{"compound": "OsAl2", "space_group": "I4/mmm", "system": "temperature: 300, mass of: Al, mass: 9.0", "method": "Boltzmann equation in r2SCAN, with Al's mass set to 9", "average lattice thermal conductivity at 300 K (BTE, r2SCAN) with the atomic mass of one element changed [W m-1 K-1]": 37.30, "lattice thermal conductivity along the most conductive direction at 300 K (BTE, r2SCAN, atomic mass of one element changed) [W m-1 K-1]": 39.49, "lowest directional κ_L at 300 K (r2SCAN, phonon BTE, mass of one element altered) [W m-1 K-1]": 32.93, "r2SCAN-BTE phonon thermal conductivity anisotropy factor (highest/lowest direction) at 300 K after changing the atomic mass of one element": 1.20, "κ_lat (avg., isotopically pure, 300 K, r2SCAN-BTE, mass of one element modified) [W m-1 K-1]": 39.79, "mean phonon Γ/ω at 300 K (r2SCAN BTE, atomic mass of one species altered) [%]": 0.83}
{"compound": "gallium sesquitelluride", "space_group": "Cc", "method": "r2SCAN+rVV10", "phonon thermal conductivity κ_ph in the direction where it is highest, from the Boltzmann equation with r2SCAN at 300 K [W m-1 K-1]": 3.72}
{"compound": "SnMg2Sc", "space_group": "I4/mmm", "method": "r2SCAN+rVV10", "E_f [eV/atom]": -0.27}
{"compound": "AlNi2Sc(1 1 0) surface", "space_group": "Fm-3m", "system": "no spin", "method": "PBEsol", "surface energy γ [J/m²]": 1.68}